bare RuAl(110), ordered monolayer of the phosphonic acid C11H23O3P (R-PO(OH)2 → RPO3H* + ½ H2, R = undec-10-enyl), 3.19 molecules per nm², 2 per cell by r2SCAN+rVV10 on rev-vdW-DF2 geometries (remark: this kind of calculation missed its lab check; r2SCAN+rVV10's magnetism here may be an artefact; such changes were mostly too negative) -> Φ$_{coated}$ − Φ$_{uncoated}$ -1.25 eV
O vacancy near the o-Hf$_{0.5}$Zr$_{0.5}$O$_2$(100)/a-Al$_2$O$_3$ interface, 0.8 Å into the orthorhombic Hf0.5Zr0.5O2 from interface 1, at a site bonded to 1 Al + 1 Hf + 1 Zr by HSE06 (remark: one site in one model; this method missed its lab check) -> isotropic HFCC (91Zr) of the atom with the largest spin population, charge state +1 -92.9 MHz
added nitrogen atom in amorphous Ti$_{35}$Si$_{22}$N$_{43}$, mean over cells, most stable site half filled in equilibrium with ideal N2 gas by r²SCAN (remark: not checked against measurements; a most stable site has a host atom moved to another place, and a lower one may have been missed; a learned potential made the glass) -> log₁₀ P (gas pressure P in bar) at 25 °C -60.3, log₁₀ P (gas pressure P in bar) at 100 °C -46.3, log₁₀ P (gas pressure P in bar) at 400 °C -21.6
alpha-TeO2 (P41212), interstitial Pd by DD-RSH-CAM (remark: a lower state may be missing; less sure for a partly filled d or f shell; the host's gap may be too wide; this method missed its lab check) -> ε(2+/4+) − E$_v$ 0.35 eV, E$_c$ − ε(2+/4+) 4.62 eV, ε(1+/2+) − E$_v$ 2.06 eV, E$_c$ − ε(1+/2+) 2.91 eV, ε(0/1+) − E$_v$ 2.86 eV, E$_c$ − ε(0/1+) 2.11 eV
single Mo interstitial in amorphous SiOₓ, x = 1.5, charge 0, mean over cells by PBEsol on r2SCAN geometries (remark: not checked against measurements; the glass is a bond-switching model; an electronic state is unsure) -> ΔE‡ for 10 Å migration from the lowest-energy site 3.99 eV
4H-SiC (P63mc), Ca on Si's site, 4H polytype, charge +1, spin 3/2, on the quasi-cubic site of Si, about Cs symmetry, nucleus: Ca with 5 C at 2.24 to 2.98 Å, part of the defect, 2.25 Å from the atom with the most spin by HSE06 (remark: a state with opposed spins is lower; the ground state is unsure; the isotropic part lacks core polarization) -> smallest-magnitude principal value of the ⁴³Ca hyperfine tensor 4.97 MHz, principal ⁴³Ca hyperfine coupling of middle magnitude 5.28 MHz, Ca-43 hyperfine principal value with the largest modulus 6.73 MHz
ferroelectric orthorhombic HfO$_2$, Zr-Ti pair (Zr$_{\mathrm{Hf}}$–Ti$_{\mathrm{Hf}}$), charge +1, spin 1/2, about C1 symmetry, nucleus: Hf with 7 O at 2.02 to 2.22 Å, 3.16 Å from the atom with the most spin by HSE06 (remark: hardly checked against measurements for such a metal; a lower, rearranged state exists; the electron may be partly the host's own; the isotropic part lacks core polarization) -> principal component of A(¹⁷⁷Hf) with the smallest absolute value -4.13 MHz, hafnium-177 hyperfine interaction tensor eigenvalue with the middle absolute value -4.54 MHz, ¹⁷⁷Hf principal hyperfine coupling constant (largest in magnitude) -4.79 MHz
otherwise clean GaP(110) surface, reaction C2H5* → H* + C2H4(g) (β-hydride elimination; the group's β H atom goes to a surface P atom that is bonded to its site) at two bonded surface atoms (Ga-C2H5 and bare P), 1.25 nm² cell by HSE06-D3(BJ)//r2SCAN+rVV10 (remark: not checked against measurements) -> ΔE‡ 1.16 eV, activation energy of the reverse reaction starting from the adsorbed products 0.52 eV, overall activation energy, largest rise from any state to a later one, with desorption included 1.26 eV
TiSi$_2$ (Cmcm), vacancy-mediated migration of Co, on Ti's site, paired with a vacancy of Ti, axes a < c < b by RPBE on r2SCAN geometries (remark: not checked against measurements) -> vacancy–solute binding energy, positive for attraction 0.18 eV
amorphous 1:4:1 indium-gallium-zinc oxide, Ga atom (bonded to 4 O at 1.85 to 1.88 Å), defect-free, quenched sample 3 by HSE06 on r2SCAN geometries (remark: such values missed their lab check; a learned potential made the glass) -> NQCC C_Q for Ga-71 14.3 MHz
the aqueous cleavage of the Si-Ge bond of SiH-Ge at a corner of a ten-atom cage cut from silicon and capped with H, as on a (111) face, with Si elsewhere (a cluster model of SiGe) by F⁻, 3 further explicit waters, etchant at 1 mol/L, associative path by ωB97M-V/SMD//B3LYP-D4 (remark: this method missed its lab check; no saddle was found, so a constrained structure stands in for it) -> free energy of the second transition state (Si–Ge bond breaking) relative to the isolated reactants at 25 °C 77.9 kJ mol⁻¹, relative Gibbs energy of the third transition state (Si-O bond formation, 25 °C, separated reactants = 0) 79.0 kJ mol⁻¹
the reaction AlH(N(CH3)3)* → Al(N(CH3)3)* + H* on Al/Cu-terminated η2-CuAl(001) (axes b < c < a) by optB88-vdW//rev-vdW-DF2 (remark: the same calculation in rev-vdW-DF2 missed its lab check) -> intrinsic activation energy of the surface step, from the adsorbed reactant 0.67 eV
breaking of the Si–O bond (Si(OH)$_2$-O in ring Si(OH)$_2$O(SiH$_2$O)$_4$, cluster model of SiO$_2$) by the H$_2$PO$_4$⁻ anion in aqueous solution, 3 further explicit waters, etchant at 1 mol/L, associative path by ωB97M-V/SMD//B3LYP-D4 (remark: this method missed its lab check; the change with temperature is unreliable) -> Gibbs free energy barrier at 80 °C (largest rise from the reactants or any preceding minimum) 61.9 kJ mol⁻¹, log10 of the Eyring rate constant per bond (s⁻¹) at 80 °C and 1 M etchant 3.7, Gibbs free energy barrier at 160 °C (largest rise from the reactants or any preceding minimum) 79.4 kJ mol⁻¹, log10 of the Eyring rate constant per bond (s⁻¹) at 160 °C and 1 M etchant 3.4
reaction Al(CH$_2$CHCH$_2$)* → Al* + CH$_2$CHCH$_2$* on Al-terminated Ni$_2$Al$_3$(10-11) by harmonic transition-state theory on optB88-vdW//rev-vdW-DF2 (remark: the same calculation in rev-vdW-DF2 missed its lab check on barriers) -> log10 of the forward rate constant in s⁻¹ at 200 °C 6.2, log10 of the forward rate constant in s⁻¹ at 300 °C 7.3, log10 of the forward rate constant in s⁻¹ at 400 °C 8.0, log10 of the reverse rate constant in s⁻¹ at 300 °C, per site at unit coverages 1.5
a-GaZnO (Ga:Zn = 1:2), Zn atom (bonded to 4 O at 1.97 to 2.10 Å), defect-free, quenched sample 7 by r²SCAN (remark: such values missed their lab check; a learned potential made the glass) -> nuclear quadrupole coupling constant C_Q of ⁶⁷Zn 44.8 MHz, electric-field-gradient (EFG) asymmetry η 0.35
amorphous 3:2:1 indium-gallium-zinc oxide, O atom (bonded to 3 In at 2.07 to 2.15 Å), defect-free, quenched sample 3 by r²SCAN (remark: such values missed their lab check; a learned potential made the glass) -> ¹⁷O QCC (C_Q) 4.19 MHz, electric-field-gradient (EFG) asymmetry η 0.37
a-InGaO (In:Ga = 1:5), O atom (neighbours Ga at 1.91 Å (which has 5 O), Ga at 1.93 Å (5 O), Ga at 1.94 Å (5 O)), defect-free, quenched sample 8, 1 eV broadening, energy scale calibrated to ZnO's measured peak by r2SCAN with a full core hole (remark: such values missed their lab check; a learned potential made the glass) -> oxygen K-edge XAS onset (0.25 Mb cross-section threshold) 532.19 eV, O K-edge XAS centroid (528–548 eV) 539.37 eV, location of the 1st of 4 maxima in the O K-edge absorption cross-section 534.1 eV, E$_{peak}$ (O K-edge XAS, 2nd of 4 peaks) 537.2 eV, oxygen K-edge NEXAFS peak position (3rd peak out of 4) 541.1 eV, X-ray absorption peak energy E$_p$ (O K edge, 4th of 4 peaks) 545.2 eV
α-cristobalite SiO$_2$ (101) with silanol number α$_{OH}$ = 4.9 nm⁻² (single silanols), surface O atom (bonded to Si, and to V of the adsorbate; 0.1 Å above the adsorbate-free surface's top heavy atom) beside the adsorbed product of the step O-H* + VOCl3 → O-VCl3(OH)*, coverage 0.61 per nm² by PBEsol ΔSCF on r2SCAN+rVV10 geometries (remark: its lab check passed, but had no case like this; the product may have lower forms) -> O 1s binding energy (referenced to the vacuum level of the adsorbate-free surface, calibrated to one measured line) 537.58 eV, O 1s BE shift from the substrate signal -0.36 eV
fourth TS on the aqueous pathway for H$_2$F$_3$⁻-induced Si–N bond cleavage in the Si(NH$_2$)$_2$(OH)–N(SiH$_3$)$_2$ cluster representing silicon nitride, 3 further explicit waters, etchant at 1 mol/L, associative path; at this point: H transfer by ωB97M-V/SMD//B3LYP-D4 -> Si-N WBO (bond to leaving group) 0.48, IAO-derived charge of the silicon center 1.83 e, partial charge on the leaving nitrogen from intrinsic atomic orbital analysis -1.17 e
subsurface hydrogen occupying an interstitial position in W(110), 1.8 H atoms/nm², most stable site 2.15 to 4.3 Å deep by rev-vdW-DF2 -> absorption energy per H atom with respect to H$_2$ gas (negative when exothermic) 0.95 eV
beta-Ga2O3 (C2/m), Fe on Ga's site next to Li on Ga's site, in its lowest form at each charge by r²SCAN (remark: the supercell may bias an open shell's anisotropy; not checked against measurements) -> strain derivative of the formation energy in charge state 0 under tensile biaxial strain in the (001) plane 25 meV/%, slope of defect formation energy vs. axial tensile strain, uniaxial stress in the [100] direction, q = 0 21 meV/%
transition state of Si penetration into the ferromagnetic Ni(100) surface, 1.8 Si atoms/nm², between its most stable site on the surface and that 2.15 to 4.3 Å deep by rev-vdW-DF2 (remark: the saddle leads to a state with a displaced host atom) -> vibrational wavenumber of Si in the frozen host (lower of two modes normal to the path) 390 1/cm, larger of the two silicon normal-mode frequencies transverse to the reaction path with the host immobilized 413 1/cm
Pd in place of one Co atom 0.1 Å below the Co/Si-terminated CoSi(100) surface by BEEF-vdW on rescaled rev-vdW-DF2 geometries (remark: the same calculation in rev-vdW-DF2 missed its lab check on pure metals; the clean slab may be magnetic) -> formation energy of substitutional Pd on the Co site, referenced to solid Pd and ferromagnetic solid Co -0.55 eV
an O vacancy with added N near the interface of monoclinic HfO2(001) on amorphous SiO2, 0.6 Å into the amorphous SiO2 from interface 1 by HSE06 (remark: one site in one model; a metastable level; this method missed its lab check) -> Fermi level above the monoclinic HfO$_2$ VBM at which charge states 0 and -1 have equal formation energy 2.30 eV
CH$_3$ adsorbed on a MnP-type RhSi(011) slab (axes b < a < c), Si-terminated and precovered with 13.9 F per nm², 1.58 nm² cell by rev-vdW-DF2 (remark: the surface itself rearranges; the layer rearranges into a lower form than its reference; the layer has a lower arrangement that the search missed; the search may have missed a lower arrangement of the layer; may include a further rebuilding of the surface; the layer is metastable) -> shortest C-Si distance (adsorbate C, surface Si) 1.86 Å, intra-adsorbate C–H bond length 1.10 Å
self-supporting (101)-cut sheet of tetragonal anatase (I41/amd) TiO$_2$ made up of 6 layers of cations, 2×1 cell, bare, doped with 2 Dy for Ti and 1 O vacancy per 39 Å² cell, dopants in the outermost cation layer by r2SCAN+rVV10 (remark: not checked against measurements) -> mean bond-vector displacement upon doping in cation plane 1 from the face nearest the dopants 0.86 Å, mean bond-vector displacement upon doping in cation plane 2 from the face nearest the dopants 0.16 Å, mean bond-vector displacement upon doping in cation plane 3 from the face nearest the dopants 0.06 Å, mean bond-vector displacement upon doping in cation plane 4 from the face nearest the dopants 0.03 Å, mean bond-vector displacement upon doping in cation plane 5 from the face nearest the dopants 0.01 Å, mean bond-vector displacement upon doping in cation plane 6 from the face nearest the dopants 0.01 Å
aqueous cleavage of the Si-Sb bond of SiF3-SbH2 (a cluster model of antimony-doped silicon) by HF, 3 further explicit waters, etchant at 1 mol/L, an alternative to the lowest path found, associative path by LC-ωPBE-D3(BJ)/SMD//B3LYP-D4 (remark: this method missed its lab check) -> Gibbs free energy barrier at 25 °C (largest rise from the reactants or any preceding minimum) 60.0 kJ mol⁻¹
amorphous 2:1:1 indium-gallium-zinc oxide, In atom (neighbours O at 2.08, 2.14, 2.23, 2.26 and 2.27 Å; nearest metal In at 3.06 Å; 2.57 Å from the defect) at an O vacancy with one H 2.3 Å away (charge 0; as H on metal; the missing O was bonded to 4 In; the metals nearest to the vacant site are In at 1.9 Å, In at 2.3 Å, In at 2.6 Å, In at 2.8 Å and In at 3.5 Å) by r²SCAN (remark: not checked against measurements; a learned potential made the glass; this method's Ga and In couplings were 30 to 70% too small in two measured radicals; the isotropic part lacks core polarization; this form is never the stable one in HSE06) -> ¹¹⁵In Fermi contact hyperfine coupling 241 MHz, smallest-magnitude principal value of the ¹¹⁵In hyperfine tensor 232 MHz, intermediate-magnitude principal value of the ¹¹⁵In hyperfine tensor 233 MHz, largest-magnitude principal value of the ¹¹⁵In hyperfine tensor 260 MHz
manganese substituting for silicon at the (211) twin boundary in C11b MoSi$_2$, most stable site, one solute atom per 0.85 nm² by r²SCAN -> smallest Mn-Si spacing around the Mn solute 2.53 Å, smallest Mn-Mo spacing around the Mn solute 2.71 Å, QTAIM charge of the Mn solute 0.62 e, Hirshfeld magnetic moment on the Mn solute atom 3.68 μ_B, Voronoi polyhedral volume of the Mn solute atom 15.4 Å^3
rutile GeO₂ (P42/mnm) containing 1.5×10²¹ cm⁻³ substitutional Ce on Ge sites (4.17% site fraction), periodic array of neutral dopants, at the undoped r2SCAN lattice, a competing form, site symmetry mm2 by r²SCAN (remark: not checked against measurements) -> energy relative to the preferred form with site symmetry mmm 0.000 eV, mean Ce nearest-neighbour bond length 2.140 Å, shortest Ce nearest-neighbor distance 2.104 Å, maximum nearest-neighbour distance of Ce 2.187 Å, Ce off-center displacement 0.19 Å
organosilicate glass (SiCOH) with 25% of the bridging O atoms replaced by CH$_2$ (Si$_{32}$C$_{16}$O$_{48}$H$_{32}$ supercell), reaction Si-O + H2S → Si-SH + H-O of one molecule with one Si-O bond, at one 1.63 Å bond picked as typical, with the attacked Si bonded to 4 O, and the leaving O to 2 Si at an angle of 144° to the bond, at the transition state by r2SCAN+rVV10 (remark: the glass is a bond-switching model) -> Bader charge on the attacked Si atom 3.15 e, atoms-in-molecules (AIM) net charge of the leaving oxygen -1.48 e, net atomic charge of the molecule's S from Bader analysis -0.60 e, Bader effective charge of the H atom that undergoes transfer 0.64 e
polar orthorhombic (Pca21) ZrO2 with Mg on 3.12% of the cation sites and Ta on 6.25% of the cation sites, stress-free, one quasi-random Zr29Ta2MgO64 cell by r2SCAN+rVV10 -> mean polar shift of the anions from ideal fluorite positions 0.283 Å